| crystal | symmetry | system | method | surface energy [J/m²] |
|---|---|---|---|---|
| LaPoF | P63/mmc | (10-10) surface | r2SCAN+rVV10 | 0.59 |